formula  symmetry  functional  remark  highest-frequency Γ mode without LO–TO splitting [cm⁻¹]
ordered Ta0.5Nb0.5W  Fm-3m  vdW-DF2  without LO-TO splitting  212
SrLaCu2Sn12  I4/mmm  PET-OMAD-S (machine-learned potential)  without LO-TO splitting  146
CaPt2AlSn  P4/nmm  PBEsol  without LO-TO splitting  320
Al13P2  R-3m  PET-MAD-S 1.6 (machine-learned potential)  without LO-TO splitting  545
TiCuFeAl  F-43m  PBEsol  without LO-TO splitting  325
PtNi3Si2  P-6m2  MACE-MPA-0 (machine-learned potential)  without LO-TO splitting  368
GeZrO3  R3m  LDA  without LO-TO splitting  655
Co4ZnGaN2  P-6m2  PET-OMat-S (machine-learned potential)  without LO-TO splitting  543